{"formula": "polar tetragonal (P4mm) PbTiO3(001) slab between the (001) faces of two short-circuited platinum electrodes", "case": "13 cation planes thick, ending in TiO2, fcc Pt strained to fit the film, abrupt single-domain model", "xc": "HSE06 band edges on the r²SCAN+rVV10 line-up", "remark": "this method missed its lab check; a band edge is near the Fermi level in r2SCAN+rVV10, so carriers may spill into the film", "electron barrier Φ_e at the interface with negative bound polarization charge [eV]": 1.27, "conduction-band offset from the electrode Fermi level (P toward the interface) [eV]": 0.74, "Schottky barrier for holes Φ_Bp (P away from the contact) [eV]": 1.65, "hole injection barrier at the electrode to which the polarization points [eV]": 2.18}
{"formula": "short-circuited SrRuO3/BaTiO3/SrRuO3 (001) capacitor with a tetragonal P4mm film and RuO2-terminated electrodes", "case": "17 cation planes thick, ending in BaO, cubic perovskite SrRuO3 strained to fit the film, abrupt single-domain model, with Sr in place of all the outermost cations at its top interface, polarized away from the top interface", "xc": "spin-polarized r²SCAN+rVV10 on geometries relaxed without spin", "remark": "the same calculation in HSE06 missed its lab check; sensitive to spin", "electron barrier Φ_e at the interface with negative bound polarization charge [eV]": 1.01, "conduction-band offset from the electrode Fermi level (P toward the interface) [eV]": 0.28, "Schottky barrier for holes Φ_Bp (P away from the contact) [eV]": 1.19, "hole injection barrier at the electrode to which the polarization points [eV]": 1.92}